Computed values

InGaAsP (R3m, rhombohedral) by HSE06 hybrid DFT → calculated smallest direct band-gap energy E$_g$,dir 0.71 eV
lithium calcium gallium nitride LiCaGaN$_2$ (P2$_1$/c, monoclinic) by r2SCANh (remark: without LO-TO splitting) → ω$_{max}$(Γ) 644 cm⁻¹